Simulation summary

compound	space group	experiment	theory	result
La2C2Se	C2/c	-	HSE06 hybrid DFT	D_calc 5.83 g/cm3; decomposition energy (negative if stable) -48 meV atom⁻¹
tetragonal MnSrSb2	P4/nmm, No. 129	-	r2SCAN+rVV10	D_calc 5.75 g/cm3; decomposition energy (negative if stable) 6 meV atom⁻¹; crystal binding energy relative to isolated atoms 3.51 eV atom⁻¹; DOS at E_F 0.15 per eV per atom
cubic BiLa3O	Pm-3m, No. 221	-	r2SCAN+rVV10	D_calc 8.29 g/cm3; decomposition energy (negative if stable) 99 meV atom⁻¹; crystal binding energy relative to isolated atoms 5.33 eV atom⁻¹; DOS at E_F 1.01 per eV per atom
Li2MnSiO4	Pmn21	-	r2SCAN meta-GGA	D_calc 3.20 g/cm3; decomposition energy (negative if stable) -23 meV atom⁻¹; crystal binding energy relative to isolated atoms 5.35 eV atom⁻¹
monoclinic Ca8Mg8NO32As7F8	C2, No. 5	-	r2SCANh	D_calc 3.76 g/cm3; decomposition energy (negative if stable) 29 meV atom⁻¹
t-Bi2Pt	-	Bi2Pt (pyrite, Pa-3): density 13.526 g/cm³ (298 K)	r2SCAN+rVV10	D_calc 13.06 g/cm3; decomposition energy (negative if stable) 51 meV atom⁻¹; crystal binding energy relative to isolated atoms 3.96 eV atom⁻¹; DOS at E_F 0.30 per eV per atom
monoclinic CuLaTeS	P21/c, No. 14	-	r2SCAN+rVV10	D_calc 6.44 g/cm3; decomposition energy (negative if stable) -27 meV atom⁻¹; crystal binding energy relative to isolated atoms 5.00 eV atom⁻¹
monoclinic TaZr5C6	C2/m, No. 12	-	r2SCAN+rVV10	D_calc 7.78 g/cm3; decomposition energy (negative if stable) -5 meV atom⁻¹; crystal binding energy relative to isolated atoms 8.05 eV atom⁻¹; DOS at E_F 0.17 per eV per atom